Calculated properties

ωB97M-V//ωB97X-D3(BJ) gives gaseous Mo(NtBu)2(NMe2) (name: bis(tert-butylimido)(dimethylamido)molybdenum) a ΔE for cation relaxation from the neutral equilibrium structure of -0.49 eV and an energy change on structural relaxation of the anion after vertical electron attachment of -0.16 eV.

ωB97X-D3(BJ) predicts that gaseous MoCpH(CO)⁻ (doublet, anion of: carbonyl(cyclopentadienyl)hydridomolybdenum) (remark: a ground state's spin is unsure) has an integrated spin density on the monoatomic H ligand of the central Mo (Hirshfeld partitioning) of 0.00 and a Hirshfeld ρs(CO ligand) of -0.03.

rev-vdW-DF2 predicts that Al(CH3)3Cl adsorbed on Al-terminated Al3Ta(110) (remark: this method missed its lab check) has a formation energy relative to Al(s), CH4(g), HCl(g) and H2(g) of -0.40 eV.

LAK on r2SCAN geometries predicts that an O atom (bonded to 1 In and 2 Ga; 2.86 Å from the defect) at an O vacancy holding one H (charge +1; as H on metal; the missing O was bonded to 2 In, 1 Ga and 1 Zn; nearest metals Ga at 1.8 Å, In at 2.1 Å, Zn at 2.5 Å, In at 2.5 Å and In at 3.6 Å) in In-Ga-Zn oxide (amorphous, 2:3:1 metal atomic ratio) (remark: such values missed their lab check; a learned potential made the glass) has a ¹⁷O quadrupole coupling constant (C_Q) of 4.08 MHz.

r2SCAN predicts that the F-for-O substitution in amorphous Ga-Zn oxide with 1 Ga to every 1 Zn (charge -1, as a fluoride ion, with two electrons trapped near it, with F bonded to Zn at 2.08 Å, Zn at 2.15 Å, Zn at 2.20 Å) (remark: a learned potential made the glass; the ion has left its site, so it's more like an interstitial near a neutral vacancy) has a highest harmonic wavenumber of the defect with the host atoms frozen of 316 cm-1 and a Bader charge on that F atom of -0.81 e.

ωB97M-V//ωB97X-D3(BJ) predicts that the gas-phase dissociation MoCp(CO)2(NO) → MoCp(CO)(NO) + CO (remark: not checked against measurements) has a bond dissociation energy (BDE) at 0 K of 2.04 eV.

rev-vdW-DF2//r2SCAN+rVV10 predicts that the reaction Al(C2H5)* + F* + Zn(C2H5)2(g) → Al(C2H5)2* + ZnF(C2H5)(g) at a top Al atom (originally bonded to 5 F) on non-crystalline AlF3 (periodic surface cell, 1.39 nm² in area) (remark: not checked against measurements; a state may be metastable; one site of one small amorphous model) has a reaction energy ΔE for taking up the ligand of 1.69 eV.

B2GP-PLYP-D3(BJ)//ωB97X-D3(BJ) predicts that the gas-phase dissociative ionization e⁻ + SnEt2Cl2 → SnEtCl2⁺ + C2H5 + 2 e⁻ (remark: not checked against measurements) has a 0 K thermochemical limit for the reaction of 10.31 eV.

r2SCAN+rVV10 predicts that AlMe2Cl adsorbed on TiN(111), with a full layer of F in the places of the next N (molecularly adsorbed at 1.08 per nm²) (remark: an idealized termination) has an adsorbate charge state from Bader charge analysis (net charge, electron gain negative) of 0.06 e and a Φ(with adsorbate) − Φ(without adsorbate) of 0.76 eV.

LAK predicts that an O vacancy in a stack of amorphous HfO2 and amorphous SiO2 between TiN(001) electrodes with 1.7 more O per nm² (9.0 Å from the electrode's outer plane at interface 2 (with the amorphous SiO2) and 1.8 Å from the boundary between the oxides, in the amorphous SiO2, at a site bonded to 2 Si, 8.6×10¹³ per cm²) (remark: one site in one model; only metastable here; not checked against measurements) has a formation energy with EF at the electrode Fermi level, relative to O2 molecules of 5.64 eV, an energy cost of moving oxygen from this site to an interstitial site deep in the electrode (negative when favourable) of 7.38 eV, a scavenging energy for moving this site's O into an existing N vacancy in the electrode (negative = favourable) of 1.16 eV and an interface segregation energy of O from this site, nearer interface (negative if favourable) of 2.88 eV.

r2SCAN+rVV10 gives pyridine adsorbed on Si(110), with one H on each top Si atom (molecularly adsorbed at 0.80 per nm²) a shortest nonbonded C···H distance between adsorbate C and surface H of 2.76 Å.

r2SCAN on r2SCAN+rVV10 geometries predicts that a surface O atom (bonded to 2 Al, and to Si of the adsorbate; accepting an H bond from O; 0.1 Å above the adsorbate-free surface's top heavy atom) beside the adsorbed product of the step O-H* + Si2H6 → O-SiH3* + SiH4 on hydroxylated α-Al2O3(0001) surface with 15.3 bridging OH groups per nm² (surface coverage 0.73 nm⁻²) (remark: the product may have lower forms) has a net Bader charge of the oxygen atom in the ground state of -1.64 e and a Q_Bader of O (final state, incl. core-hole charge) of -0.94 e.

optB88-vdW//rev-vdW-DF2 gives the reaction (EtCp)* → cyclo[C(CH2CH2)CHCHCHCH]* + H* on Ru(10-11) (remark: the same calculation in rev-vdW-DF2 missed its lab check) an intrinsic activation energy of the surface step, from the adsorbed reactant of 0.55 eV.

DD-PBE0 predicts that one Cl atom replacing one O atom in a-InGaZnO4 cooled at a rate of 3 K ps⁻¹ (fourfold-coordinated O site, originally 1.85 Å from Ga, 1.96 Å from Zn, 2.16 and 2.38 Å from two In) (remark: a learned potential made the glass; not checked against measurements; one site in one model) has a reaction energy for filling the oxygen vacancy with ½Cl2 (charge state 0 → +1, Fermi level at the CBM, negative if favorable) of -0.27 eV and a reaction energy for filling the oxygen vacancy with ½Cl2 (charge state +2 → +1, Fermi level at the CBM, negative if favorable) of -2.68 eV.

r2SCAN+rVV10//rev-vdW-DF2 gives MoCl2* → MoCl* + Cl* on Mo(110) already carrying 5.3 × 10¹⁴ C adatoms/cm² (slab area 1.12 × 10⁻¹⁴ cm² per cell) (remark: the same calculation in rev-vdW-DF2 missed its lab check on clean surfaces' barriers; the surface itself rearranges; the layer rearranges into a higher form than its reference, and a lower one may exist; the layer has a lower arrangement that the search missed) a reverse reaction barrier with respect to separately adsorbed products of 0.88 eV.

r2SCAN+rVV10 predicts that wurtzite GaN alloyed with B at 6.25% of the cation sites (zero stress, one Ga45B3N48 special quasirandom structure (SQS)) (remark: not checked against measurements) has a lattice constant a of 3.137 Å and a lattice parameter c of 5.114 Å.

optB88-vdW//rev-vdW-DF2 gives the reaction Ir(MeCp)(cod)* + O* → Ir(cyclo[CCH2CH2CHCHCH2CH2CH])(MeCp)* + OH* on Ir(211) (cod: 1,5-cyclooctadiene) (remark: this method puts whole depositions too far uphill) a reaction energy at infinite separation of the adsorbed species of -1.05 eV.

r2SCAN-D4/SMD//B3LYP-D4 predicts that the rupture of the SiF-Si backbond by HF2⁻ in an aqueous medium at a dimer of Si(100) modeled as a Si9 cage with H termination (1 M etchant, 3 more waters treated explicitly, associative channel) (remark: this method missed its lab check; the change with temperature is unreliable; rough, as its top isn't a saddle; B3LYP-D4 and ωB97M-V disagree, so the saddle may be misplaced) has a log10 of the per-bond transition state theory rate in s⁻¹ at 80 °C in 1 M etchant of 1.1.

TASK predicts that N_O-F complex near the a-Al2O3/a-InGaZnO4 interface (distance from interface 1 into the amorphous InGaZnO4: 2.5 Å) (remark: one site in one model; the glass itself may hold the carrier; includes a wider rearrangement of the stack; the same calculation in HSE06 missed its lab check) has an E(+2/+1) − EV, with EV of amorphous InGaZnO4 of 0.45 eV.

r2SCAN predicts that Ge on N's site in beta-Si3N4 (P63/m) (charge -1, on the N site with 3 Si at 1.73 to 1.74 Å) has a N Bader charge (mean of 3 atoms, 3.2 Å from defect centre) of -2.34 e, a Bader effective charge of an individual Si atom at a distance of 3.6 Å from the defect center of 3.11 e, a Bader effective charge of an individual N atom at a distance of 3.7 Å from the defect center of -2.34 e and a Bader effective charge of an individual Si atom at a distance of 4.3 Å from the defect center of 3.11 e.

HISS predicts that the oxygen self-interstitial in bixbyite indium oxide (Ia-3) (total magnetic moment 1 μB for q = +1 and 0 μB for q = 0) (remark: such values missed their lab check) has a Franck–Condon energy EFC in final charge state +1, from the ground-state geometry of initial charge state 0 of 1.41 eV, a Huang–Rhys factor on the q = +1 potential energy surface, starting from the q = 0 structure of 39, an energy of the effective phonon mode at charge +1, 1D configuration coordinate for the +1/0 transition of 33 meV, a Franck–Condon energy EFC in final charge state 0, from the ground-state geometry of initial charge state +1 of 1.69 eV, a Huang–Rhys factor on the q = 0 potential energy surface, starting from the q = +1 structure of 40 and an energy of the effective phonon mode at charge 0, 1D configuration coordinate for the +1/0 transition of 40 meV.

PBEsol gives Zr4Al3 (P6/mmm) (r2SCAN structure) a G/A (ballistic) across (0001) of 0.523 ×10¹⁵ S/m², a G/A (ballistic) across (10-10) of 0.370 ×10¹⁵ S/m², a G/A (ballistic) across (11-20) of 0.367 ×10¹⁵ S/m² and a G/A (ballistic) across (10-11) of 0.506 ×10¹⁵ S/m².

r2SCAN+rVV10//rev-vdW-DF2 predicts that the reaction (Cp)* → CHCHCHCHCH* on Si-terminated hexagonal MoSi2(10-11) (remark: not checked against measurements) has a reaction energy at infinite separation of the adsorbed species of -0.66 eV.

PBEsol predicts that the perovskite polymorph of CaZrO3 ((001) film at +3% biaxial strain, space group Cc, pseudocubic axes a ≤ b) (remark: not checked against measurements) has a mean polar off-centring of zirconium along the a axis of 0.142 Å, an average Zr polar off-centering along b of 0.142 Å, an avg. Zr polar shift ∥ c of 0.094 Å and a polarization P from ionic displacements and formal charges of 48.7 μC cm⁻².

BEEF-vdW on rescaled rev-vdW-DF2 geometries predicts that O-substituted TiSi(210) (one Si replaced in the terminating Si/Ti plane) (axes b < c < a) (remark: the same calculation in rev-vdW-DF2 missed its lab check on pure metals) has a substitution energy of O for Si (O referenced to gas-phase H2O minus H2, Si to solid Si) of -0.19 eV and a ΔE_seg (this site minus the equivalent site at 5.0 Å depth) of -0.95 eV.

r2SCAN+rVV10 predicts that a short-circuited Ir(110)/Hf0.5Zr0.5O2(001)/Ir(110) capacitor with a polar Pca2_1 film (8 cation planes thick, ordered alloy, fcc Ir strained to fit the film, abrupt single-domain model, polarization counted from cubic fluorite, polarized from bottom to top, with one O moved from the film's outermost layer into the electrode at the bottom interface, one per 79 Å², neutral cell) (remark: not checked against measurements) has a defect-induced change in total Bader electron population of the bottom electrode's host atoms of 0.07, a Bader electron transfer from the defect to the top electrode atoms of -0.05, a Bader charge of the moved O of -0.86 e and a depth of the moved O past the electrode's first metal plane of 2.43 Å.

r2SCAN+rVV10 gives the reaction H2 → H* + H* (with one H going to the surface's N) on bare cubic TaN(100), distorted (1.54 nm² of surface per supercell) (remark: a structure isn't fully relaxed; the ideal slab's distortion is peculiar to this cell) a net Bader charge of the reacting Ta atom at the TS of 1.78 e and a net Bader charge of the reacting N atom at the TS of -1.59 e.

rev-vdW-DF2//r2SCAN+rVV10 gives the reaction Mn(PMe3)2* + 2 Cl* → Mn vacancy + MnCl2(PMe3)2(g) at a top Mn atom (originally bonded to 5 Cl) on (10-14)-oriented MnCl2 surface (periodic surface cell, 1.58 nm² in area) (remark: not checked against measurements; a state may be metastable) an energy change on desorption of the etch product of 2.04 eV.

scalar-relativistic LDA gives an isolated pair of neutral Xe and Pb atoms (lowest electronic state found, relative to the separate atoms) (remark: not checked against measurements; lacks spin-orbit coupling, which matters here) an interatomic potential energy U(r) at r = 2 Å of 8.926 eV, an interatomic potential energy U(r) at r = 2.2 Å of 4.068 eV, an interatomic potential energy U(r) at r = 2.4 Å of 1.627 eV, an interatomic potential energy U(r) at r = 2.6 Å of 0.442 eV, an interatomic potential energy U(r) at r = 2.8 Å of -0.090 eV and an interatomic potential energy U(r) at r = 3 Å of -0.290 eV.

HSE06 predicts that hafnium-site strontium in monoclinic hafnium oxide (total magnetic moment 2 μB for q = +2 and 1 μB for q = +1, metastable configuration at q = +2) (remark: the host also self-traps holes; such energies were too low in their lab check) has an E_abs for hole photoemission to the valence band from q = +2 (vertical) of 1.72 eV.

PBE0-D3(BJ)//ωB97X-D3(BJ) gives an intermediate in the gas-phase ligand-exchange reaction CuI + Zn(C2H5)2 → Cu(C2H5) + Zn(C2H5)I (on the singlet surface but off the reaction path, with the old bonds as well as the new) (remark: not checked against measurements) an enthalpy change from the free reactants at 298 K of -118.0 kJ mol⁻¹.

PBEsol predicts that wz-Zn0.67Mg0.33O with Zr and compensating vacancies on 2.08% and 2.08% of the cation lattice sites, respectively (zero stress, one Zn30Mg16ZrO48 special quasirandom structure (SQS)) (remark: not checked against measurements) has a static k value perpendicular to the c-axis at fixed strain of 8.09 and a static k value along c at fixed strain of 10.48.